Calculated properties

| crystal | symmetry | system | measured | method | remark | result |
|---|---|---|---|---|---|---|
| AlCo<sub>7</sub> | Fm-3m | (110) face | - | r2SCAN | - | surface energy per unit area 2.62 J/m^2 |
| BaF<sub>4</sub>Ni | Cmc2<sub>1</sub> | - | - | r2SCAN | - | bulk modulus K 63 GPa |
| CuRh<sub>4</sub> | R-3m | - | - | r2SCAN | - | average energy of a set of vacancies 1.70 eV |
| HfLiSe<sub>2</sub> | P-3m1 | - | - | r2SCAN | - | bulk modulus K 58 GPa |
| Cd<sub>3</sub>RuSe<sub>16</sub>Zn<sub>12</sub> | I-42m | (211) face | - | r2SCAN | - | surface energy per unit area 0.57 J/m^2 |
| C<sub>3</sub>ReY<sub>3</sub> | Cmcm | (001) face | - | r2SCAN | - | vacuum work function 3.29 eV |
| O<sub>10</sub>Sn<sub>2</sub>Ti<sub>3</sub> | Cmm2 | - | - | an optimally tuned hybrid with spin-orbit coupling | - | calculated electronic band gap 3.69 eV |
| Al<sub>12</sub>Li | I4/mmm | (211) face | - | r2SCAN | - | surface energy per unit area 0.85 J/m^2 |
| Al<sub>2</sub>Cr<sub>2</sub>FeMn | P4mm | (110) face | - | r2SCAN | - | surface energy per unit area 1.63 J/m^2 |
| Ag<sub>2</sub>SiTe<sub>4</sub>Zn | I-4 | - | - | HSE06+D3 | - | calculated electronic band gap 1.73 eV |
| InAl2As3 | Cc | - | - | r2SCAN | - | calculated electronic band gap 1.70 eV |
| BCY<sub>2</sub> | C2/m | (40-3) face | - | vdW-DF3-opt2 | - | vacuum work function 3.28 eV |
| kesterite Ag<sub>2</sub>SnTe<sub>4</sub>Zn | - | - | - | r2SCAN | - | ΔE for the lowest-energy site swap of two unlike atoms 0.34 eV |
| Bi<sub>3</sub>Cu<sub>4</sub>LuO<sub>32</sub>W<sub>8</sub> | P-1 | (013) face | - | r2SCAN | - | surface energy per unit area 0.45 J/m^2 |
| B<sub>2</sub>O<sub>4</sub>Sr | Pbcn | (010) face | - | r2SCAN | - | valence band maximum below the vacuum level 6.28 eV |
| Ag<sub>17</sub>AlPt<sub>9</sub> | R3m | (11-20) face | - | r2SCAN | - | surface energy per unit area 1.36 J/m^2 |
| CdCu<sub>2</sub>SnTe<sub>4</sub> | I-4 | - | - | r2SCAN | - | formation energy per atom -0.27 eV per atom |
| FeZn<sub>2</sub> | I4/mmm | elements: metals | - | r2SCAN | - | ΔE for the lowest-energy site swap of two unlike atoms 0.45 eV |
| IrS4 | P21/m | neutral S vacancy, S-rich | - | r2SCAN+rVV10 | - | formation energy -0.51 eV |
| Hg3TeS2 | Imm2 | (010) surface | - | r2SCAN | - | ΔE<sub>ads</sub> of undissociated H<sub>2</sub> at the r²SCAN level -0.07 eV |
| Ca<sub>2</sub>MoO<sub>6</sub>Ta | P2<sub>1</sub>/c | (001) face, on: cation | - | r2SCAN+U | - | energy change upon NH<sub>3</sub> adsorption on a metal or metalloid ion -1.37 eV |
| BaO<sub>6</sub>Ta<sub>2</sub> | P-31m | - | - | B3LYP | - | formation energy per atom -3.32 eV per atom |
| Bi<sub>2</sub>CaTe<sub>4</sub> | R-3m | - | - | HSE06 | - | total magnetic moment per atom 0.00 μ_B/atom |
| Bi3WO7 | C2 | - | - | r2SCAN | - | maximum local magnetic moment 0.35 μB; magnetisation μ<sub>0M</sub> 0.00 T; min(E<sub>non</sub>-FM) − E<sub>FM</sub> -11 meV per magnetic atom |
| CaPd<sub>2</sub>Si | Pnma | (011) face | - | r2SCAN | - | vacuum work function 2.66 eV |
| monoclinic Ga2S3 | Cc | - | density 3.77 g/cm³ (monoclinic, wurtzite superstructure), cohesive energy 3.92 eV per atom (heats of formation) | r2SCAN+rVV10 | - | calculated density 3.65 g/cc; signed distance to the hull of all other phases (positive above) -36 meV/atom; E<sub>coh</sub> per atom 3.87 eV per atom |
| C<sub>2</sub>TaY | Pnma | - | - | r2SCAN | - | calculated density 8.79 g/cc; signed distance to the hull of all other phases (positive above) 33 meV/atom; E<sub>coh</sub> per atom 7.43 eV per atom; total DOS at the Fermi energy 0.24 per eV per atom |
| Ir<sub>2</sub>SnV | I4/mmm | - | - | r2SCAN | - | calculated density 14.98 g/cc; signed distance to the hull of all other phases (positive above) 133 meV/atom; E<sub>coh</sub> per atom 5.89 eV per atom; total DOS at the Fermi energy 0.72 per eV per atom |
| BiIn<sub>2</sub>Te | P-3m1 | - | - | RPBE | on (0001) | DFT-RPBE potential of zero charge (pzc) -0.46 V; areal double-layer capacitance C<sub>dl</sub> from DFT-RPBE 8.7 μF/cm² |
| Ag<sub>4</sub>GaZn | Pnma | (111) face | - | RPBE | - | vacuum work function 4.04 eV |
| Ca2HfO4 | Pbam | - | - | r2SCAN | - | formation energy per atom -3.55 eV per atom |
| Sc2Si | Pnma | - | - | r2SCAN | - | formation energy per atom -0.66 eV per atom |